{"formula": "Ag1 Hg1 S1", "sg": "P2_1/c", "xc": "HSE06", "computed E_gap [eV]": 1.71}